Simulation summary

- elementary step CH3OH* → CH3O* + H* on Mo(110) precovered with 2.3 cyclopentadienyl groups per nm², lateral cell area: 1.75 nm²: rev-vdW-DF2 (remark: this method missed its lab check on clean surfaces' barriers; the barrier may be too high, as the path starts above the reactants' lowest state) forward activation barrier from the adsorbed reactant 0.40 eV, reverse Ea relative to isolated adsorbed products 1.93 eV